baddeleyite-type HfO2, O vacancy neighboring the O vacancy, on the O site with 4 Hf neighbours at a mean 2.20 Å and the O site with 3 Hf neighbours at a mean 2.08 Å, net spin 0 μB at charge +2 and 1 μB at charge +1, in a metastable form at charge +2 by DD-r2SCAN (remark: the pair isn't bound at some charges) => (+/2+) defect level above the top of the valence band 4.05 eV, (+/2+) defect level below the bottom of the conduction band 2.53 eV
O2 adsorbed on the Ir(111) surface with 1.9 preadsorbed Cp ligands per nm², 1.61 nm² cell by RPBE//rev-vdW-DF2 (remark: the same calculation in rev-vdW-DF2 missed its lab check on clean surfaces; an adsorbed state may be short-lived; the layer has a lower arrangement that the search missed) => adsorption energy E_ads (negative = bound) -0.92 eV